First-principles data

Within r2SCAN+rVV10, B<sub>2</sub>O<sub>6</sub>S(001) surface (space group #5) is found to have a specific surface energy of 0.69 J m⁻².
Within DD-RSH-CAM with spin-orbit coupling, AgBrCsKSe (space group #36) is found to have a computed DD-RSH-CAM E<sub>g</sub>(min. direct) − E<sub>g</sub>(fundamental) of 0.00 eV.
C<sub>2</sub>Ge<sub>2</sub>Zr<sub>3</sub> (space group #166) was studied in PBEsol, where its magnetization M equals 0.00 μ_B/atom.
Within r2SCAN+rVV10, Sm3Sc(HO2)(SeO4)4(OH)3·4H2O (space group P1) is found to have a volume per atom of 10.8 Å³ per atom.
AlCuPt<sub>4</sub>(001) surface (space group #8) was studied in r2SCAN, where its specific surface energy equals 1.29 J m⁻².
The (110) surface of LaNbO4 (space group P21/c) was studied in r2SCAN+rVV10, where its specific surface energy equals 0.86 J m⁻².
rock-salt RbI (space group Fm-3m) was studied in HSE06, where its computed minimum vertical gap between the valence and conduction bands equals 4.79 eV and its theoretical density equals 3.41 g/cm3. When RbI (Fm-3m) is measured, the band gap is 6.1 eV (rocksalt) and the density is 3.55 g/cm³ (cubic, 298 K).
Within r2SCAN, Ta4MnSi3 (space group I4/mcm) (elements: metals) is found to have a minimum site-exchange energy of two unlike atoms of 0.72 eV.